At the rev-vdW-DF2 level, COOH adsorbed on Mo(110) precovered with 2.9 (CH3)3CN per nm² (1.75 nm² cell) shows a shortest bond from adsorbate O to surface Mo of 2.16 Å, a shortest bond from adsorbate C to surface Mo of 2.10 Å, a longest O-C bond length within the adsorbate of 1.41 Å and a O-H bond length within the adsorbate of 0.99 Å.